Calculated properties

compound  system  theory  remark  result
CH3C overlayer on the Si-terminated (011) face of IrSi (b < a < c axis setting)  1.57 nm² surface supercell  r2SCAN+rVV10//rev-vdW-DF2  not checked against measurements  adsorbate formation energy averaged over the layer, 0.6 nm⁻², with chemical potentials set by CH4(g) and H2(g) 2.35 eV; adsorbate formation energy averaged over the layer, 2.5 nm⁻², with chemical potentials set by CH4(g) and H2(g) 2.31 eV
Si-terminated tetragonal MoSi2(112) with an adlayer of Br atoms  1.24 nm² surface supercell  RPBE//rev-vdW-DF2  not checked against measurements; the surface itself rearranges; may be far too high, as forms that rebuild the surface were set aside  E_form per adsorbate (mean, 10.5 nm⁻², Br2(g) reference) -0.64 eV
oxygen adatom layer on the silicon-terminated (111) surface of TiSi2 in the C54 structure  1.36 nm² surface supercell  optB88-vdW//rev-vdW-DF2  not checked against measurements; the surface itself rearranges; at best metastable in rev-vdW-DF2; may be far too high, as forms that rebuild the surface were set aside  E_form per adsorbate (mean, 18.4 nm⁻², O2(g) reference) -3.71 eV
Si-terminated tetragonal WSi2(112) with an adlayer of N atoms  1.24 nm² surface supercell  RPBE//rev-vdW-DF2  not checked against measurements; the surface itself rearranges; may be far too high, as forms that rebuild the surface were set aside  E_form per adsorbate (mean, 12.1 nm⁻², N2(g) reference) -0.21 eV; E_form per adsorbate (mean, 12.9 nm⁻², N2(g) reference) -0.16 eV
an adlayer of CH3O on Ni/Si-terminated NiSi(010) (axes b < a < c)  1.16 nm² cell  rev-vdW-DF2  not checked against measurements  average formation energy ΔE_form per adsorbed species at 0.9 adsorbates/nm², with gaseous CH4, H2O and H2 as references -0.18 eV; average formation energy ΔE_form per adsorbed species at 1.7 adsorbates/nm², with gaseous CH4, H2O and H2 as references -0.18 eV; average formation energy ΔE_form per adsorbed species at 3.5 adsorbates/nm², with gaseous CH4, H2O and H2 as references -0.18 eV; average formation energy ΔE_form per adsorbed species at 5.2 adsorbates/nm², with gaseous CH4, H2O and H2 as references -0.18 eV; average formation energy ΔE_form per adsorbed species at 6.9 adsorbates/nm², with gaseous CH4, H2O and H2 as references -0.13 eV
SiF adlayer on the Si-terminated NiSi2(111) surface  1.15 nm² surface supercell  RPBE//rev-vdW-DF2  not checked against measurements; lies above a mixture of thinner and denser layers in rev-vdW-DF2  average formation energy ΔE_form per adsorbed species at 2.6 adsorbates/nm², with gaseous HF, SiH4 and H2 as references -0.98 eV
NH2 on HfN(100) with mixed Hf/N termination  1.03 nm² surface supercell  RPBE//rev-vdW-DF2  not checked against measurements; the surface itself rearranges; the program warned about an electronic state  adsorbate formation energy averaged over the layer, 12.7 nm⁻², with chemical potentials set by NH3(g) and H2(g) -0.36 eV; adsorbate formation energy averaged over the layer, 13.6 nm⁻², with chemical potentials set by NH3(g) and H2(g) -0.16 eV; adsorbate formation energy averaged over the layer, 14.6 nm⁻², with chemical potentials set by NH3(g) and H2(g) 0.05 eV
adsorbed layer of H atoms on Co/Si-terminated CoSi(100)  1.17 nm² surface supercell  rev-vdW-DF2  not checked against measurements  E_form per adsorbate (mean, 20.5 nm⁻², H2(g) reference) -0.13 eV
NH on Co(0001)  0.85 nm² surface supercell  r2SCAN+rVV10//rev-vdW-DF2  not checked against measurements; its magnetic state may differ from rev-vdW-DF2's  adsorbate formation energy averaged over the layer, 4.7 nm⁻², with chemical potentials set by NH3(g) and H2(g) -0.16 eV; adsorbate formation energy averaged over the layer, 7.1 nm⁻², with chemical potentials set by NH3(g) and H2(g) -0.04 eV; adsorbate formation energy averaged over the layer, 9.4 nm⁻², with chemical potentials set by NH3(g) and H2(g) 0.01 eV; adsorbate formation energy averaged over the layer, 11.8 nm⁻², with chemical potentials set by NH3(g) and H2(g) 0.24 eV; adsorbate formation energy averaged over the layer, 14.1 nm⁻², with chemical potentials set by NH3(g) and H2(g) 0.37 eV; adsorbate formation energy averaged over the layer, 15.3 nm⁻², with chemical potentials set by NH3(g) and H2(g) 0.43 eV
CH2CHCH2/RhSi(011) adlayer system with Si termination (MnP-type, b < a < c)  1.58 nm² surface supercell  RPBE//rev-vdW-DF2  not checked against measurements  adsorbate formation energy averaged over the layer, 0.6 nm⁻², with chemical potentials set by CH4(g) and H2(g) 3.05 eV; adsorbate formation energy averaged over the layer, 1.9 nm⁻², with chemical potentials set by CH4(g) and H2(g) 3.27 eV; adsorbate formation energy averaged over the layer, 2.5 nm⁻², with chemical potentials set by CH4(g) and H2(g) 3.30 eV; adsorbate formation energy averaged over the layer, 3.8 nm⁻², with chemical potentials set by CH4(g) and H2(g) 3.47 eV; adsorbate formation energy averaged over the layer, 4.4 nm⁻², with chemical potentials set by CH4(g) and H2(g) 3.45 eV; adsorbate formation energy averaged over the layer, 5.1 nm⁻², with chemical potentials set by CH4(g) and H2(g) 3.49 eV
an adlayer of atomic C on Co/Si-terminated CoSi2(110)  1.21 nm² cell  RPBE//rev-vdW-DF2  not checked against measurements; the surface itself rearranges; at best metastable in rev-vdW-DF2  adsorbate formation energy averaged over the layer, 9.1 nm⁻², with chemical potentials set by CH4(g) and H2(g) 2.83 eV
NH on Ru(10-11)  0.93 nm² surface supercell  rev-vdW-DF2  the surface itself rearranges; a forced packing, past saturation  adsorbate formation energy averaged over the layer, 16.2 nm⁻², with chemical potentials set by NH3(g) and H2(g) 0.35 eV
an adlayer of HCOO on Ni(111)  0.85 nm² cell  r2SCAN+rVV10//rev-vdW-DF2  not checked against measurements; a forced packing, past saturation; its magnetic state may differ from rev-vdW-DF2's  average formation energy ΔE_form per adsorbed species at 10.6 adsorbates/nm², with gaseous H2O, CH4 and H2 as references 1.76 eV
an adlayer of SiH3 on Si/Ti-terminated Ti5Si3(0001)  1.44 nm² cell  RPBE//rev-vdW-DF2  not checked against measurements; its magnetic state may differ from rev-vdW-DF2's; the program warned about an electronic state  adsorbate formation energy averaged over the layer, 0.7 nm⁻², with chemical potentials set by SiH4(g) and H2(g) -1.48 eV; adsorbate formation energy averaged over the layer, 2.8 nm⁻², with chemical potentials set by SiH4(g) and H2(g) -1.12 eV; adsorbate formation energy averaged over the layer, 3.5 nm⁻², with chemical potentials set by SiH4(g) and H2(g) -0.89 eV; adsorbate formation energy averaged over the layer, 6.3 nm⁻², with chemical potentials set by SiH4(g) and H2(g) -0.37 eV
an adlayer of Cp on Al-terminated γ-TiAl(110)  1.83 nm² cell  rev-vdW-DF2  not checked against measurements; the surface itself rearranges; at best metastable in rev-vdW-DF2; a forced packing, past saturation  adsorbate formation energy averaged over the layer, 5.5 nm⁻², with chemical potentials set by CH4(g) and H2(g) 6.22 eV
SiCl on Mo(321)  1.11 nm² surface supercell  r2SCAN+rVV10//rev-vdW-DF2  at best metastable in rev-vdW-DF2  average formation energy ΔE_form per adsorbed species at 0.9 adsorbates/nm², with gaseous SiH4, HCl and H2 as references -2.99 eV; average formation energy ΔE_form per adsorbed species at 2.7 adsorbates/nm², with gaseous SiH4, HCl and H2 as references -2.97 eV; average formation energy ΔE_form per adsorbed species at 3.6 adsorbates/nm², with gaseous SiH4, HCl and H2 as references -2.90 eV; average formation energy ΔE_form per adsorbed species at 5.4 adsorbates/nm², with gaseous SiH4, HCl and H2 as references -2.83 eV; average formation energy ΔE_form per adsorbed species at 10.8 adsorbates/nm², with gaseous SiH4, HCl and H2 as references -2.08 eV
an adlayer of NH on Al/Co-terminated CoAl(110)  0.91 nm² cell  r2SCAN+rVV10//rev-vdW-DF2  not checked against measurements; the energy of spin polarization is rev-vdW-DF2's; the program warned about an electronic state; the slab's lower magnetic state isn't used  adsorbate formation energy averaged over the layer, 11.0 nm⁻², with chemical potentials set by NH3(g) and H2(g) -0.39 eV
ethylcyclopentadienyl adsorbates on rhodium (111)  1.57 nm² surface supercell  optB88-vdW//rev-vdW-DF2  not checked against measurements; a forced packing, past saturation  adsorbate formation energy averaged over the layer, 3.8 nm⁻², with chemical potentials set by CH4(g) and H2(g) 5.89 eV
CH adlayer on the Si-terminated NbSi2(10-12) surface  1.53 nm² surface supercell  RPBE//rev-vdW-DF2  not checked against measurements; the surface itself rearranges; at best metastable in rev-vdW-DF2; a forced packing, past saturation  adsorbate formation energy averaged over the layer, 11.7 nm⁻², with chemical potentials set by CH4(g) and H2(g) 2.13 eV
Si-terminated Mo5Si3(110) with an adlayer of H atoms  1.01 nm² surface supercell  RPBE//rev-vdW-DF2  not checked against measurements  E_form per adsorbate (mean, 1.0 nm⁻², H2(g) reference) -0.42 eV; E_form per adsorbate (mean, 4.0 nm⁻², H2(g) reference) -0.33 eV; E_form per adsorbate (mean, 6.0 nm⁻², H2(g) reference) -0.25 eV; E_form per adsorbate (mean, 8.0 nm⁻², H2(g) reference) -0.20 eV; E_form per adsorbate (mean, 9.9 nm⁻², H2(g) reference) -0.16 eV; E_form per adsorbate (mean, 11.9 nm⁻², H2(g) reference) -0.11 eV
atomic O adlayer on Ir(111)  1.03 nm² surface supercell  r2SCAN+rVV10//rev-vdW-DF2  the surface itself rearranges  E_form per adsorbate (mean, 15.5 nm⁻², O2(g) reference) -1.26 eV
an adlayer of atomic H on Si-terminated Mo3Si(110)  1.35 nm² cell  rev-vdW-DF2  not checked against measurements; the surface itself rearranges; at best metastable in rev-vdW-DF2  E_form per adsorbate (mean, 23.6 nm⁻², H2(g) reference) -0.05 eV
layer of H adatoms on ScSi(010) with Sc/Si termination (c < a < b setting)  1.16 nm² surface supercell  rev-vdW-DF2  not checked against measurements; the surface itself rearranges; the program warned about an electronic state  E_form per adsorbate (mean, 23.2 nm⁻², H2(g) reference) 0.09 eV
CsCl-type RuSi(110) (Ru/Si-terminated) with an atomic F adlayer  0.97 nm² surface supercell  rev-vdW-DF2  not checked against measurements; the surface itself rearranges; may be far too high, as forms that rebuild the surface were set aside  E_form per adsorbate (mean, 16.5 nm⁻², F2(g) reference) -3.24 eV